Simulation summary

## Al5P3Se3 (Pmm2)
DFT (r2SCAN) results
averaged LO-phonon energy E_LO: 45 meV

## monoclinic ordered Mg0.5Hg0.5S (Cm)
DFT (r2SCAN) results
averaged LO-phonon energy E_LO: 27 meV

## Sr6Sb2AsP (P21/c)
r2SCAN+rVV10 and r2SCAN results
averaged LO-phonon energy E_LO: 16 meV

## monoclinic BaAgB3S6 (Cc)
DFT (r2SCAN) results
averaged LO-phonon energy E_LO: 23 meV